DFT results

| Compound | Space group | Method | Shear modulus [GPa] | Young's modulus [GPa] |
|---|---|---|---|---|
| ZrSe | I4_1md | r²SCAN+rVV10 | 81 | 201 |
| CaAg | Cmcm | r²SCAN | 15 | 39 |